Computed values

crystal, system, functional, remark, result
amorphous InZnO_x (In/Zn = 5/1), "O atom (bonded to 4 In; 3.03 Å from the defect) at interstitial H (charge +1; as a hydroxyl; nearest metals In at 2.6 Å, In at 2.6 Å, In at 2.6 Å, In at 2.8 Å and In at 3.4 Å)", r2SCAN meta-GGA, "such values missed their lab check; a learned potential made the glass; the sign means little, as η is near 1", electric quadrupole coupling constant C_Q of the O-17 nucleus 1.16 MHz; electric-field-gradient (EFG) asymmetry η 0.95
a-In–Ga–Zn–O with cation ratio In:Ga:Zn = 3:2:1, "O atom (bonded to 2 In and 2 Ga; 3.13 Å from the defect) at an O vacancy holding one H (charge +1; as H on metal; the missing O was bonded to 1 In, 1 Ga and 1 Zn; nearest metals Ga at 1.8 Å, In at 2.1 Å, Zn at 2.3 Å, Ga at 3.1 Å and In at 3.7 Å)", r2SCAN meta-GGA, such values missed their lab check; a learned potential made the glass, electric quadrupole coupling constant C_Q of the O-17 nucleus -3.10 MHz; electric-field-gradient (EFG) asymmetry η 0.49
amorphous In-Ga-Zn oxide (In:Ga:Zn = 2:1:3), "O atom (bonded to 2 Ga and 1 Zn; to 1 Ga and 2 Zn without the defect; 3.24 Å from the defect) at interstitial H (charge -1; as a hydroxyl; nearest metals Ga at 2.3 Å, Zn at 2.6 Å, Ga at 2.6 Å, In at 2.8 Å and In at 2.8 Å)", r2SCAN meta-GGA, "such values missed their lab check; a learned potential made the glass; metals trap two of the electrons, and in HSE06 such forms are almost never as stable as charge +1; includes a lasting rearrangement of the glass", electric quadrupole coupling constant C_Q of the O-17 nucleus 5.86 MHz; electric-field-gradient (EFG) asymmetry η 0.25
amorphous GaZnO_x (Ga/Zn = 5/1), "O atom (bonded to 2 Ga and 1 Zn at 1.82 to 1.93 Å), undefected host, quenched structure no. 4", HSE06 on r²SCAN geometries, such values missed their lab check; a learned potential made the glass, electric quadrupole coupling constant C_Q of the O-17 nucleus 5.89 MHz
amorphous InZnO_x (In/Zn = 1/5), "O atom (neighbours Zn at 1.96 Å (which has 4 O), Zn at 2.01 Å (4 O), Zn at 2.04 Å (4 O), In at 2.17 Å (3 O); 2.91 Å from the defect) at an O vacancy (charge 0; the missing O was bonded to 2 In and 2 Zn; nearest metals In at 1.7 Å, Zn at 1.9 Å, Zn at 2.1 Å, In at 2.9 Å and Zn at 3.2 Å)", HSE06 on r²SCAN geometries, such values missed their lab check; a learned potential made the glass; it may ionize in a larger cell, electric quadrupole coupling constant C_Q of the O-17 nucleus -0.86 MHz; electric-field-gradient (EFG) asymmetry η 0.42
amorphous InGaO_x (In/Ga = 1/2), "O atom (bonded to 3 Ga at 1.86 to 1.89 Å), undefected host, quenched structure no. 4", HSE06 on r²SCAN geometries, such values missed their lab check; a learned potential made the glass, electric quadrupole coupling constant C_Q of the O-17 nucleus 7.25 MHz
amorphous InGaO_x (In/Ga = 1/5), "O atom (bonded to 1 In and 2 Ga; 3.82 Å from the defect) at an O vacancy holding one H (charge +1; as H on metal; the missing O was bonded to 1 In and 2 Ga; nearest metals Ga at 1.6 Å, Ga at 2.0 Å, In at 2.5 Å, Ga at 3.3 Å and Ga at 3.6 Å)", HSE06 on r²SCAN geometries, such values missed their lab check; a learned potential made the glass, electric quadrupole coupling constant C_Q of the O-17 nucleus 5.07 MHz
a-In–Ga–Zn–O with cation ratio In:Ga:Zn = 2:3:1, "O atom (bonded to 2 In and 1 Ga at 1.84 to 2.18 Å), undefected host, quenched structure no. 8", r2SCAN meta-GGA, such values missed their lab check; a learned potential made the glass, electric quadrupole coupling constant C_Q of the O-17 nucleus 4.80 MHz; electric-field-gradient (EFG) asymmetry η 0.80
amorphous InGaO_x (In/Ga = 1/1), "O atom (bonded to 3 In; 2.70 Å from the defect) at interstitial H (charge -1; as a hydroxyl; nearest metals Ga at 2.6 Å, In at 2.7 Å, In at 2.9 Å, In at 2.9 Å and Ga at 2.9 Å)", LAK on r²SCAN geometries, "such values missed their lab check; a learned potential made the glass; metals trap two of the electrons, and in HSE06 such forms are almost never as stable as charge +1", electric quadrupole coupling constant C_Q of the O-17 nucleus -3.54 MHz
amorphous In-Zn oxide (In:Zn = 2:1), "O atom (bonded to 3 In and 1 Zn; 3.59 Å from the defect) at an O vacancy holding two H (charge +2; as one H on metal and a hydroxyl; the missing O was bonded to 4 In; nearest metals In at 2.1 Å, In at 2.3 Å, In at 2.3 Å, In at 2.7 Å and Zn at 3.7 Å)", LAK on r²SCAN geometries, such values missed their lab check; a learned potential made the glass, electric quadrupole coupling constant C_Q of the O-17 nucleus 0.92 MHz
amorphous In-Ga-Zn oxide (In:Ga:Zn = 2:1:2), "O atom (bonded to 2 Ga and 1 Zn; 1.61 Å from the defect) at interstitial H (charge +1; as a hydroxyl; nearest metals Zn at 2.4 Å, Zn at 2.4 Å, In at 2.5 Å, In at 2.6 Å and Ga at 2.7 Å)", HSE06 on r²SCAN geometries, such values missed their lab check; a learned potential made the glass, electric quadrupole coupling constant C_Q of the O-17 nucleus 5.11 MHz
a-In–Ga–Zn–O with cation ratio In:Ga:Zn = 4:2:3, "O atom (bonded to 2 In, 1 Ga and 1 Zn; 2.90 Å from the defect) at an O vacancy holding one H (charge -1; as H on metal; the missing O was bonded to 1 In, 1 Ga and 2 Zn; nearest metals Ga at 1.7 Å, Zn at 1.9 Å, Zn at 1.9 Å, In at 2.6 Å and Ga at 3.2 Å)", HSE06 on r²SCAN geometries, "such values missed their lab check; a learned potential made the glass; metals trap two of the electrons, and in HSE06 such forms are almost never as stable as charge +1", electric quadrupole coupling constant C_Q of the O-17 nucleus -2.26 MHz
amorphous InGaO_x (In/Ga = 3/1), "O atom (bonded to 3 In and 1 Ga; 3.87 Å from the defect) at interstitial H (charge -1; as a hydroxyl; nearest metals In at 2.6 Å, In at 2.6 Å, In at 2.9 Å, In at 3.2 Å and In at 3.5 Å)", LAK on r²SCAN geometries, "such values missed their lab check; a learned potential made the glass; metals trap two of the electrons, and in HSE06 such forms are almost never as stable as charge +1", electric quadrupole coupling constant C_Q of the O-17 nucleus 2.36 MHz
a-In–Ga–Zn–O with cation ratio In:Ga:Zn = 5:1:3, "O atom (bonded to 2 In and 2 Zn; 2.80 Å from the defect) at interstitial H (charge -1; as a hydroxyl; nearest metals In at 2.5 Å, In at 2.5 Å, Zn at 2.5 Å, In at 2.6 Å and In at 2.7 Å)", LAK on r²SCAN geometries, "such values missed their lab check; a learned potential made the glass; it may ionize in a larger cell; metals trap two of the electrons, and in HSE06 such forms are almost never as stable as charge +1; includes a lasting rearrangement of the glass", electric quadrupole coupling constant C_Q of the O-17 nucleus 2.77 MHz
amorphous GaZnO_x (Ga/Zn = 1/1), "O atom (bonded to 2 Ga and 1 Zn; 2.92 Å from the defect) at interstitial H (charge -1; as H on metal; nearest metals Ga at 1.6 Å, Zn at 2.1 Å, Ga at 2.9 Å, Zn at 3.0 Å and Zn at 3.3 Å)", HSE06 on r²SCAN geometries, "such values missed their lab check; a learned potential made the glass; usually not the lowest form at this charge; the sign means little, as η is near 1", electric quadrupole coupling constant C_Q of the O-17 nucleus -5.15 MHz
amorphous InGaO_x (In/Ga = 2/1), "O atom (bonded to 2 In and 1 Ga; to 3 In and 1 Ga without the defect; 1.72 Å from the defect) at interstitial H (charge -1; as a hydroxyl; nearest metals Ga at 2.4 Å, In at 2.6 Å, Ga at 2.8 Å, In at 3.0 Å and In at 3.1 Å)", r2SCAN meta-GGA, "such values missed their lab check; a learned potential made the glass; metals trap two of the electrons, and in HSE06 such forms are almost never as stable as charge +1", electric quadrupole coupling constant C_Q of the O-17 nucleus 3.39 MHz; electric-field-gradient (EFG) asymmetry η 0.68
amorphous InGaZnO4, "O atom (bonded to 1 In, 2 Ga and 1 Zn; 2.65 Å from the defect) at an O vacancy with one H 2.3 Å away (charge -1; as H on metal; the missing O was bonded to 3 In and 1 Ga; the metals nearest to the vacant site are In at 1.9 Å, In at 1.9 Å, Ga at 2.1 Å, In at 2.6 Å and Ga at 3.6 Å)", HSE06 on r²SCAN geometries, "such values missed their lab check; a learned potential made the glass; it may ionize in a larger cell; metals trap two of the electrons, and in HSE06 such forms are almost never as stable as charge +1", electric quadrupole coupling constant C_Q of the O-17 nucleus 3.62 MHz
amorphous GaZnO_x (Ga/Zn = 2/1), "O atom (bonded to 1 Ga and 2 Zn at 1.83 to 1.98 Å), undefected host, quenched structure no. 6", HSE06 on r²SCAN geometries, such values missed their lab check; a learned potential made the glass, electric quadrupole coupling constant C_Q of the O-17 nucleus 5.48 MHz
amorphous In-Ga-Zn oxide (In:Ga:Zn = 10:1:1), "O atom (bonded to 2 In and 1 Zn at 2.02 to 2.12 Å), defect-free, quenched sample 6", r2SCAN meta-GGA, such values missed their lab check; a learned potential made the glass, electric quadrupole coupling constant C_Q of the O-17 nucleus 2.77 MHz; electric-field-gradient (EFG) asymmetry η 0.45
amorphous form of In2O3, "O atom (bonded to 4 In; 3.73 Å from the defect) at an O vacancy holding one H (charge -1; as H on metal; the missing O was bonded to 3 In; nearest metals In at 1.7 Å, In at 1.9 Å, In at 2.2 Å, In at 3.3 Å and In at 3.7 Å)", LAK on r²SCAN geometries, "such values missed their lab check; a learned potential made the glass; the structure isn't a minimum in HSE06; it may ionize in a larger cell; metals trap two of the electrons, and in HSE06 such forms are almost never as stable as charge +1", electric quadrupole coupling constant C_Q of the O-17 nucleus -1.14 MHz
a-In–Ga–Zn–O with cation ratio In:Ga:Zn = 4:1:1, "O atom (bonded to 2 In and 1 Ga at 1.86 to 2.17 Å), undefected host, quenched structure no. 7", HSE06 on r²SCAN geometries, such values missed their lab check; a learned potential made the glass, electric quadrupole coupling constant C_Q of the O-17 nucleus 6.03 MHz
amorphous In-Zn oxide (In:Zn = 1:2), "O atom (bonded to 2 In and 3 Zn; 2.96 Å from the defect) at an O vacancy with one H 2.9 Å away (charge -1; as H on metal; the missing O was bonded to 1 In and 3 Zn; the metals nearest to the vacant site are Zn at 1.5 Å, Zn at 1.6 Å, Zn at 1.9 Å, In at 2.7 Å and In at 2.9 Å)", r2SCAN meta-GGA, "such values missed their lab check; a learned potential made the glass; metals trap two of the electrons, and in HSE06 such forms are almost never as stable as charge +1", electric quadrupole coupling constant C_Q of the O-17 nucleus -1.34 MHz; electric-field-gradient (EFG) asymmetry η 0.85
amorphous GaZnO_x (Ga/Zn = 1/2), "O atom (bonded to 2 Ga and 1 Zn; 3.16 Å from the defect) at an O vacancy holding one H (charge +1; as H on metal; the missing O was bonded to 1 Ga and 3 Zn; nearest metals Ga at 1.8 Å, Zn at 2.0 Å, Zn at 2.3 Å, Zn at 3.1 Å and Ga at 3.4 Å)", LAK on r²SCAN geometries, such values missed their lab check; a learned potential made the glass; includes a lasting rearrangement of the glass, electric quadrupole coupling constant C_Q of the O-17 nucleus 4.93 MHz
a-In–Ga–Zn–O with cation ratio In:Ga:Zn = 3:1:2, "O atom (bonded to 4 In; 3.21 Å from the defect) at interstitial H (charge +1; as a hydroxyl; nearest metals Zn at 2.5 Å, In at 2.5 Å, In at 2.8 Å, In at 2.9 Å and Ga at 2.9 Å)", HSE06 on r²SCAN geometries, such values missed their lab check; a learned potential made the glass, electric quadrupole coupling constant C_Q of the O-17 nucleus -1.69 MHz